Calculated properties

Within ωB97M-V/SMD//B3LYP-D4, the intermediate in the aqueous cleavage of the Si-O bond of Si(OH)2-O in the ring Si(OH)2O(Si(OH)2O)2 (a cluster model of strained SiO2) by water (helped by H3PO4) (3 further explicit waters, etchant at 1 mol/L, associative path; at this point: adduct) is found to have a WBI of the Si–O bond to the leaving group of 0.60, an IAO partial charge of the central Si of 1.90 e and an IAO atomic charge on the departing O atom of -1.03 e.
Within ωB97M-V/SMD//B3LYP-D4, the first intermediate in the aqueous cleavage of the Si-O bond of Si(OSiH3)2(OH)-OSiH3 (a cluster model of SiO2) by NH2OH (by its O) (3 further explicit waters, etchant at 1 mol/L, associative path; at this point: adduct) is found to have a WBI of the Si–O bond to the leaving group of 0.66, an IAO partial charge of the central Si of 1.85 e and an IAO atomic charge on the departing O atom of -1.02 e.
the third intermediate in the aqueous cleavage of the Si-O bond of Si(OSiH3)F2-OSiH3 (a cluster model of SiO2) by water (helped by acetic acid) (3 further explicit waters, etchant at 1 mol/L, associative path; at this point: adduct) was studied in ωB97M-V/SMD//B3LYP-D4, where its WBI of the Si–O bond to the leaving group equals 0.38, its IAO partial charge of the central Si equals 1.97 e and its IAO atomic charge on the departing O atom equals -0.85 e.
the first transition state in the aqueous cleavage of the Si-O bond of Si(OH)3-OPO(OH)2 (a cluster model of phosphosilicate glass) by F⁻ (3 further explicit waters, etchant at 1 mol/L, associative path; at this point: Si-F forms and H transfer) was studied in ωB97M-V/SMD//B3LYP-D4, where its WBI of the Si–O bond to the leaving group equals 0.63, its IAO partial charge of the central Si equals 1.92 e, its IAO atomic charge on the departing O atom equals -0.98 e and its Wiberg index for the partially formed Si-F bond equals 0.23.
the intermediate in the aqueous cleavage of the Si-O bond of Si(OSiH3)2(CH3)-OSiH3 (a cluster model of a low-k organosilicate) by H3PO4 (3 further explicit waters, etchant at 1 mol/L, associative path; at this point: adduct) was studied in ωB97M-V/SMD//B3LYP-D4, where its WBI of the Si–O bond to the leaving group equals 0.64, its IAO partial charge of the central Si equals 1.76 e and its IAO atomic charge on the departing O atom equals -0.97 e.
the second transition state in the aqueous cleavage of the Si-O bond of Si(OH)2-O in the ring Si(OH)2O(SiH2O) (a cluster model of strained SiO2) by HF2⁻ (3 further explicit waters, etchant at 1 mol/L, associative path; at this point: Si-O breaks and H transfer) was studied in ωB97M-V/SMD//B3LYP-D4, where its WBI of the Si–O bond to the leaving group equals 0.31, its IAO partial charge of the central Si equals 1.93 e and its IAO atomic charge on the departing O atom equals -0.99 e.
the first transition state in the aqueous cleavage of the Si-O bond of Si(OH)F2-OSiH3 (a cluster model of SiO2) by HCl (3 further explicit waters, etchant at 1 mol/L, its parts already together, associative path; at this point: Si-Cl forms) was studied in ωB97M-V/SMD//B3LYP-D4, where its WBI of the Si–O bond to the leaving group equals 0.71, its IAO partial charge of the central Si equals 1.94 e, its IAO atomic charge on the departing O atom equals -1.01 e and its Wiberg index for the partially formed Si-Cl bond equals 0.35.
the first transition state in the aqueous cleavage of the Si-O bond of Si(NH2)2(OH)-OSiH3 (a cluster model of silicon oxynitride) by F⁻ (3 further explicit waters, etchant at 1 mol/L, associative path; at this point: Si-F forms) was studied in ωB97M-V/SMD//B3LYP-D4, where its WBI of the Si–O bond to the leaving group equals 0.67, its IAO partial charge of the central Si equals 1.84 e, its IAO atomic charge on the departing O atom equals -1.03 e and its Wiberg index for the partially formed Si-F bond equals 0.14.